According to DFT (r2SCAN), Ca₂Pd₃Sn₂ (space group C2/m) has a ⟨V_Bader⟩(Ca) of 14.3 Å^3, a ⟨V_Bader⟩(Pd) of 24.0 Å^3 and a ⟨V_Bader⟩(Sn) of 26.4 Å^3.
At the DFT (r2SCAN) level, Ca3Ti2O7 (space group Pbcn) shows a ⟨V_Bader⟩(Ca) of 11.8 Å^3, a ⟨V_Bader⟩(Ti) of 6.7 Å^3 and a ⟨V_Bader⟩(O) of 13.5 Å^3.
At the DFT (r2SCAN) level, Sr₄Ca₃Ir₂ (space group C2/m) shows a ⟨V_Bader⟩(Sr) of 32.3 Å^3, a ⟨V_Bader⟩(Ca) of 29.6 Å^3 and a ⟨V_Bader⟩(Ir) of 52.2 Å^3.
According to DFT (r2SCAN), ZrPd₄Pt (space group Cmmm) has a ⟨V_Bader⟩(Zr) of 11.9 Å^3, a ⟨V_Bader⟩(Pd) of 16.0 Å^3 and a ⟨V_Bader⟩(Pt) of 18.6 Å^3.
According to r²SCAN+U+rVV10, K₂LiMnBr₅ (space group Cmc2₁) has a ⟨V_Bader⟩(K) of 21.1 Å^3, a ⟨V_Bader⟩(Li) of 4.2 Å^3, a ⟨V_Bader⟩(Mn) of 14.4 Å^3 and a ⟨V_Bader⟩(Br) of 40.2 Å^3.
According to r²SCAN+U, Cs₃PuCl₇ (space group Cm) has a ⟨V_Bader⟩(Cs) of 39.7 Å^3, a ⟨V_Bader⟩(Pu) of 18.0 Å^3 and a ⟨V_Bader⟩(Cl) of 35.5 Å^3.
At the DFT (r2SCAN) level, Sc₄Ni₂InGe₄ (space group C2/m) shows a ⟨V_Bader⟩(Sc) of 11.6 Å^3, a ⟨V_Bader⟩(Ni) of 14.5 Å^3, a ⟨V_Bader⟩(In) of 25.6 Å^3 and a ⟨V_Bader⟩(Ge) of 22.3 Å^3.
According to r²SCAN+U, BaYCoMnO₅ (space group P4mm) has a ⟨V_Bader⟩(Ba) of 21.8 Å^3, a ⟨V_Bader⟩(Y) of 12.0 Å^3, a ⟨V_Bader⟩(Co) of 9.4 Å^3, a ⟨V_Bader⟩(Mn) of 9.2 Å^3 and a ⟨V_Bader⟩(O) of 12.6 Å^3.